Simulation summary

Q: What does r²SCAN give for interstitial H near the interface of nitrided SiO2 on the polar faces of 4H-SiC (1.5 Å into the amorphous SiO2 from interface 1, the Si face, (0001), of 4H-SiC against nitrided SiO2, bonded to 1 C at charge +2, bonded to 1 C at charge -1) (remark: one site in one model; includes a wider rearrangement of the stack; the same calculation in HSE06 missed its lab check)?
A: The position of the 0/-1 charge transition level relative to the valence-band maximum of 4H-SiC is 2.40 eV.